First-principles data

crystal & space group & case & method & remark & result \\
\hline
Ga1 O6 Sb1 Zn2 & R3 & - & r²SCAN & signs depend on the cell's orientation & piezoelectric strain coefficient (d11) -0.5 pC/N; piezoelectric strain coefficient (d14) 0.3 pC/N; piezoelectric strain coefficient (d15) -2.0 pC/N; piezoelectric strain coefficient (d22) 0.1 pC/N; piezoelectric strain coefficient (d31) -1.1 pC/N; piezoelectric strain coefficient (d33) 3.2 pC/N \\
Sr$_3$Bi$_2$ (tristrontium dibismuthide) & R$\bar{3}$ & - & HSE06 with spin–orbit coupling & - & undoped Seebeck coefficient (a, 300 K) 1 μV/K; undoped Seebeck coefficient (a, 600 K) -50 μV/K; undoped Seebeck coefficient (a, 900 K) -29 μV/K; undoped Seebeck coefficient (c, 300 K) 198 μV/K; undoped Seebeck coefficient (c, 600 K) 175 μV/K; undoped Seebeck coefficient (c, 900 K) 181 μV/K \\
AuCrSnS3 & Cmcm & - & r2SCAN and PBEsol+U & - & strongest infrared line 256 cm-1; strongest infrared line's intensity 621 km/mol; total infrared intensity 2500 km/mol; highest polar longitudinal frequency 367 cm-1 \\
KSr(BH4)3 & Pna21 & - & r²SCAN & - & largest longitudinal e 0.10 C/m²; largest thickness coupling k2 0.6 %; largest shear thickness coupling k2 0.5 %; largest clamped film e31f 0.05 C/m²; largest harvesting figure 0.05 GPa \\
Na2MoO3(SeO3) & P213 & - & r²SCAN & - & elastic constant (C11) 70.9 GPa; elastic constant (C12) 35.0 GPa; elastic constant (C44) 30.8 GPa \\
O5 Pr2 S2 Ti2 & I4/mmm & - & r2SCAN with spin–orbit coupling & The undoped crystal's own electrons and holes change the coefficient by 10 μV/K or more up to 10¹⁸ per cm³ at 900 K, and the second set's often at heavier doping and lower temperature too. Those values hang on the gap, and on giving electrons and holes the same relaxation time. r2SCAN usually makes a gap too narrow. In the DFT code and without spin-orbit coupling, HSE06 gives these bands a gap of 2.05 eV & undoped Seebeck coefficient with scattering by density of states (600 K) 358 μV/K; undoped Seebeck coefficient with scattering by density of states (900 K) 82 μV/K \\
SrCu$_2$(BO$_3$)$_2$ (SCBO) & I$\bar{4}$2m & - & r²SCAN & - & rms displacement at 298 K (O, c) 0.178 Å; rms displacement at 298 K (O, perpendicular to c) 0.076 Å \\
Ba1 Ga2 Se2 Te2 & Cccm & - & r2SCAN+rVV10 & - & rms displacement at 298 K (Te, a) 0.113 Å; rms displacement at 298 K (Te, b) 0.138 Å; rms displacement at 298 K (Te, c) 0.108 Å; rms displacement at 298 K (Se, a) 0.115 Å; rms displacement at 298 K (Se, b) 0.117 Å; rms displacement at 298 K (Se, c) 0.127 Å \\
Au3 O6 Sc1 & P$\bar{1}$ & conduction electrons & r2SCAN with spin–orbit coupling & The undoped crystal's own electrons and holes change the coefficient by 10 μV/K or more up to 10¹⁸ per cm³ at 900 K, and the second set's often at heavier doping and lower temperature too. Those values hang on the gap, and on giving electrons and holes the same relaxation time. r2SCAN usually makes a gap too narrow. HSE06 gives these bands a gap of 2.52 eV & Seebeck coefficient at 900 K (doping 1e+18 per cm³) -692 μV/K; Seebeck coefficient at 900 K (doping 1e+19 per cm³) -610 μV/K; Seebeck coefficient at 900 K (doping 1e+20 per cm³) -414 μV/K; Seebeck coefficient at 900 K (doping 1e+21 per cm³) -215 μV/K \\
Al1 Be1 Na3 O8 Si2 & P2$_1$2$_1$2 & p-type transport & HSE06 with spin–orbit coupling & - & highest power factor over relaxation time (300 K) 24 ×10¹⁰ W/(m K² s); highest power factor over relaxation time (600 K) 23 ×10¹⁰ W/(m K² s); highest power factor over relaxation time (900 K) 20 ×10¹⁰ W/(m K² s) \\
Fe1 Mg2 O6 Te1 & P1 & - & r2SCAN+U & - & rms displacement along one axis at 298 K (Mg) 0.075 Å; rms displacement along one axis at 298 K (Fe) 0.074 Å; rms displacement along one axis at 298 K (Te) 0.054 Å; rms displacement along one axis at 298 K (O) 0.074 Å \\
Ca1 Fr2 H4 & I4/mmm & at 300 K & r²SCAN & - & frequency below which heat is carried (50%) 30 cm-1; frequency below which heat is carried (90%) 160 cm-1 \\
Bi$_2$Ti$_4$O$_{11}$ (bismuth tetratitanate) & C2/c & at 300 K & r²SCAN & - & median free path (heat carriers) 5.3 nm; median speed (heat carriers) 2.1 km/s; median lifetime (heat carriers) 3.9 ps \\
Bi1 Ga1 O6 Te1 & P312 & conduction electrons & r2SCAN with spin–orbit coupling & - & Seebeck coefficient at 900 K (doping 1e+18 per cm³) -633 μV/K; Seebeck coefficient at 900 K (doping 1e+19 per cm³) -436 μV/K; Seebeck coefficient at 900 K (doping 1e+20 per cm³) -247 μV/K; Seebeck coefficient at 900 K (doping 1e+21 per cm³) -97 μV/K \\
Bi1 Rh1 S1 & P2$_1$3 & - & r²SCAN & - & mean phonon frequency (Bi) 112 cm-1; mean phonon frequency (Rh) 173 cm-1; mean phonon frequency (S) 273 cm-1 \\
α-gallium(III) oxide & R$\bar{3}$c & - & r²SCAN & - & electron Frohlich coupling 1.18; electron polaron binding 96 meV; electron polaron mass 0.32 m_e; hole Frohlich coupling 3.42; hole polaron binding 287 meV; mean longitudinal polar phonon 80 meV \\